bare Ru(0001) surface, reaction C5H14NSi* + NH3 → SiMe3(NMe2) + NH2* at a full inhibitor layer of (dimethylamino)trimethylsilane (bound by SiMe3(NMe2) → SiC5H14N* + ½ H2; 1.9 per nm²), surface cell area 1.57 nm² | r2SCAN+rVV10 | Bader charge of the reacting C atom at the transition state: -1.18 e | Bader charge of the reacting H atom at the transition state: 0.40 e